According to GGA-PBEsol, ordered Sr0.5Ca0.5NiP (space group P63/mmc) has a minimum eigenvalue of the electron-phonon resistivity tensor ρe-ph at 300 K of 11.91 μΩ cm, an electrical resistivity anisotropy ratio (max/min) of 65.81, a ρph(77 K) from Ziman's resistivity formula of 2.27 μΩ cm, a temperature coefficient of the phonon-limited resistivity at 300 K of 0.38 % per K, a Drude relaxation time at 300 K of 13.1 fs and a PBEsol plasma energy of 4.59 eV.